{"formula": "LiBeAs", "sg": "P63mc", "case": "neutral Be vacancy, 72-atom cell", "xc": "HSE06 hybrid DFT", "calculated widest gap near the Fermi level [eV]": 1.812, "calculated gap between filled and empty levels [eV]": 0.000}